Calculated properties

Within r2SCAN, HgMg3TeSe3 in Amm2, No. 38 is found to have an average bond length from Se to its 4 closest atoms of 2.619 Å. Within r2SCAN, LiGaSeS in I2_12_12_1, No. 24 is found to have an average bond length from Se to its 4 closest atoms of 2.466 Å.